Al3Sc (Pm-3m), free-standing 0.72 nm thick (110) film, 5 atomic layers, both faces Al-terminated; DFT-r2SCAN; g(EF), electronic density of states per atom at the Fermi level: 0.595 states/(eV atom)
electron-impact cracking of BH3 gas to BH2⁺ + H + 2e⁻; r2SCAN-D4//ωB97X-D3(BJ) (remark: not checked against measurements); minimum energy thermochemically required for the reaction at 0 K: 12.83 eV
isolated Mg⁰–Ar⁰ atom pair, spin treatment: unrestricted, state: lowest found; scalar-relativistic r2SCAN; excess of α over β electrons at an interatomic distance of 0.125 Å: 0.00; excess of α over β electrons at an interatomic distance of 0.15 Å: 0.00; excess of α over β electrons at an interatomic distance of 0.2 Å: 0.00; excess of α over β electrons at an interatomic distance of 0.25 Å: 0.00; excess of α over β electrons at an interatomic distance of 0.3 Å: 2; excess of α over β electrons at an interatomic distance of 0.35 Å: 2
reaction SeO2(OH)(g) + e⁻ → SeO2⁻(g) + OH(g); PBE0-D3(BJ)//ωB97X-D3(BJ) (remark: not checked against measurements); minimum energy thermochemically required for the reaction at 0 K: -0.81 eV
the gas-phase dissociation ReO3H⁺ (rearranged) → ReO3⁺ + H; ωB97M-V//ωB97X-D3(BJ) (remark: not checked against measurements); reaction energy for dissociation at 0 K: 4.43 eV
Ga (Cmcm), structure optimized with r2SCAN, axes chosen so that b > c > a; DFT-HSE06 (remark: the lattice has imaginary phonons at 295 K in one or more functionals); ballistic conductance per unit area across the (001) plane: 1.24 ×10¹⁵ S/m²; ballistic conductance per unit area across the (100) plane: 0.919 ×10¹⁵ S/m²; ballistic conductance per unit area across the (010) plane: 0.985 ×10¹⁵ S/m²; ballistic conductance per unit area across the (110) plane: 0.935 ×10¹⁵ S/m²; ballistic conductance per unit area across the (101) plane: 1.11 ×10¹⁵ S/m²; ballistic conductance per unit area across the (011) plane: 1.17 ×10¹⁵ S/m²
amorphous Ga2O3, Ga atom (neighbours O at 1.85, 1.85, 1.87 and 1.88 Å; nearest metal Ga at 3.09 Å; 4.12 Å from the defect) at an O vacancy (charge +1; the missing O was bonded to 3 Ga; nearest metals Ga at 1.8 Å, Ga at 2.1 Å, Ga at 3.0 Å, Ga at 3.2 Å and Ga at 3.3 Å); HSE06 on r2SCAN geometries (remark: a learned potential made the glass; this form is never the stable one in HSE06); s-orbital spin population in the atom's PAW sphere: 0.002 electrons; p spin population ρp inside the atom's PAW sphere: 0.002 electrons; d component of the site-projected spin magnetisation (PAW sphere): 0.000 electrons
SO3²⁻ in aqueous solution, singlet; ligand, in any protonation state: sulfite; ωB97M-V/SMD//B3LYP-D4 with no outer waters; energy of the highest occupied molecular orbital: -7.497 eV; lowest unoccupied MO energy (orbital may be spatially diffuse): 1.403 eV; continuum solvation free energy ΔG_solv: -1006.7 kJ/mol; dipole moment in the center-of-mass frame: 2.82 D
OH adsorbed on silicon (100)-(2×1) terminated with one Cl per dimer atom, coverage 0.85 per nm², reacted: its O on 2 Si, inserted into a surface bond, and in the surface 1 Si-Si bond opened; RPBE-D3//r2SCAN+rVV10 (remark: not checked against measurements; electrons probably enter the slab's conduction band, so it's sensitive to the cell and method; other products may be lower); reactive chemisorption energy, gas-phase reference (negative = exothermic): -2.49 eV
Ga1 In1 O4 Zn1 (P2/m), Ga–N complex (Ga(Zn)–N(O)), Ga and Zn ordered in rows, charge +1, spin 1/2, on the O site with 2 Ga and 2 Zn at a mean 2.03 Å, about Cs symmetry, nucleus: Zn with 4 O at 1.93 to 2.02 Å, 2.55 Å from the atom with the most spin; r2SCAN on HSE06 geometries (remark: the isotropic part lacks core polarization); isotropic hyperfine coupling constant of ⁶⁷Zn: -18.8 MHz; Zn-67 anisotropic HFCC A_dip (A∥ = A_iso + 2A_dip): 2.58 MHz
ZrO2 with the monoclinic P21/c structure, In acceptors on 12.5% of the cation sublattice, O-site vacancies (3.12%) providing charge compensation, fully relaxed Zr28In4O62 supercell, one special quasi-random structure; r2SCAN+rVV10 (remark: not checked against measurements); shortest pseudocubic lattice parameter: 5.168 angstrom; intermediate axis length of the pseudocubic unit cell: 5.203 angstrom; largest pseudocubic lattice parameter: 5.333 angstrom
isolated Nb⁰–La⁰ atom pair, most stable electronic state found, plus sign indicates excess positive charge on the La side; scalar-relativistic r2SCAN; electric dipole moment μ(r = 0.8 Å): 2.54 D; electric dipole moment μ(r = 0.9 Å): 3.98 D; electric dipole moment μ(r = 1 Å): 4.31 D; electric dipole moment μ(r = 1.1 Å): 3.13 D; electric dipole moment μ(r = 1.2 Å): 1.32 D; electric dipole moment μ(r = 1.3 Å): 0.89 D
As• defect bonded to one each of Al, Ga and In near the Al2O3/In0.5Ga0.5As(001) (As-terminated) interface, at a depth of 1.1 Å in In0.5Ga0.5As, measured from interface 1 between its upper As-terminated (001) face and Al2O3; DFT-r2SCAN (remark: one site in one model; shallow levels aren't counted); stable charge state for EF from EV to EC in In0.5Ga0.5As: 1 e
(0001) face of β-Si3N4 bearing 6.0 NH2 and 6.0 NH per 100 Å², reaction N-SiH2(NEt2)* + N → N-SiH2(NEtCHMe)* + NH (hydrogen abstraction by a radical; following N-H* + SiH2(NEt2)2 → N-SiH2(NEt2)* + HNEt2; the grafted Si is bonded to one NH of the surface), periodic cell with a 1.50 nm² cross section; transition-state theory on RPBE//r2SCAN+rVV10 (remark: not checked against measurements); log10(r/s⁻¹) per free site from the gas at 1 Torr and 100 °C: 3.5; log10(r/s⁻¹) per free site from the gas at 1 Torr and 200 °C: 3.8; log10(r/s⁻¹) per free site from the gas at 1 Torr and 300 °C: 4.1; log10(r/s⁻¹) per free site from the gas at 1 Torr and 400 °C: 4.3
amorphous In-Ga-Zn oxide (In:Ga:Zn = 3:2:1), O atom (bonded to 1 In and 2 Ga; 2.60 Å from the defect) at interstitial H (charge -1; as a hydroxyl; nearest metals Zn at 2.3 Å, In at 2.5 Å, Ga at 2.6 Å, In at 2.8 Å and In at 3.4 Å); DFT-r2SCAN (remark: not checked against measurements; a learned potential made the glass; it may ionize in a larger cell; metals trap two of the electrons, and in HSE06 such forms are almost never as stable as charge +1; without the cell's charged background, about 0.2 eV higher per unit of positive charge; with the core hole its sign may differ); initial-state ΔBE(O 1s) vs. the O mean in the defect-free film: 0.33 eV; initial-state O 1s core-level shift (CLS) from the same atom's binding energy in the pristine structure: -0.13 eV
bare Cu2O(111), ordered monolayer of the thiol C8H18S (R-SH → RS* + H*, R = octyl, H* on a surface anion); r2SCAN+rVV10 on rev-vdW-DF2 geometries (remark: not checked against measurements; a non-stoichiometric surface may be more stable; a small difference, which magnifies errors; at one density or more, the molecules pull a cation off the surface, and may etch it; at one density or more, includes a rearrangement of the surface); ΔE_rxn per additional molecule for a coverage change from 3.23 to 4.84 nm⁻² (exothermic if negative): -2.3 eV